First-principles data

According to DFT-HSE06, Ti2Si2O7 [C2/m] has a formation energy per atom of -3.00 eV per atom.

According to DFT-r2SCAN, Mo₂SbS₂ [P2₁/m] has a shear modulus of elasticity of 53 GPa and an elastic modulus of 133 GPa.

At the DFT-r2SCAN level, Pm₂RhSi₃ [P6/mmm] shows a mass per unit volume of 6.50 g/cm3, an energy above the convex hull of competing phases of -32 meV atom⁻¹ and a DOS at the Fermi level of 0.39 per eV per atom.

At the r2SCAN+rVV10 level, CuGa₂AsTe₂ [I4̄m2] shows a calculated band gap of 0.41 eV.

At the DFT-r2SCAN level, Ti₆GaSb [Pm3̄] shows a bulk modulus K of 117 GPa.

At the DFT-r2SCAN level, NiB [Cmcm] shows a mass per unit volume of 7.31 g/cm3, an energy above the convex hull of competing phases of 2 meV atom⁻¹, a cohesive energy per atom of 5.67 eV per atom and a DOS at the Fermi level of 0.26 per eV per atom. When it is measured, the density is 7.17 g/cm³ (orthorhombic, theoretical density).

According to DFT-r2SCAN, MnCo5Al4 [P4/mmm] has a mass per unit volume of 6.65 g/cm3, an energy above the convex hull of competing phases of 16 meV atom⁻¹, a cohesive energy per atom of 4.57 eV per atom and a DOS at the Fermi level of 0.26 per eV per atom.

At the DFT-r2SCAN level, MnCo₂Al₄ [I4/mmm] shows a mass per unit volume of 5.27 g/cm3, an energy above the convex hull of competing phases of 27 meV atom⁻¹, a cohesive energy per atom of 4.27 eV per atom and a DOS at the Fermi level of 0.28 per eV per atom.

At the r2SCAN+rVV10 level, RbAgTe [P6₃/mmc] shows a relative energy of the half-Heusler phase of 250 meV atom⁻¹.

At the r2SCAN+rVV10 level, Bi₂(SeO₃)₂(SeO₄) [C2/c] shows a bulk modulus K of 43 GPa.

At the DFT-r2SCAN level, the (1 1 2̄) facet of RbHSeO₃ [P1̄] shows a surface energy γ of 0.20 J m-2.

According to r2SCAN+rVV10, Sr₂Sn(OH)₈ [P2₁/c] has a mass per unit volume of 3.90 g/cm3, an energy above the convex hull of competing phases of -12 meV atom⁻¹ and a cohesive energy per atom of 4.32 eV per atom.

According to diffusion Monte Carlo on cohesion (with LDA's fixed nodes, against r2SCAN), Ba₃P₄ [Fdd2] has a change in cohesive energy on going from DFT to diffusion QMC of -0.16 eV per atom.

At the DFT-r2SCAN level, LiCuIn₂Se₄ [I4̄] shows a bulk modulus K of 46 GPa.

According to DFT-r2SCAN, YZrF7 [P21] has a shear modulus of elasticity of 32 GPa and an elastic modulus of 79 GPa.

At the a fit to the RPA's screening (on r2SCAN's bands) level, ferroelectric lithium metatantalate [R3c] shows a reciprocal screening length of 1.40 Å⁻¹.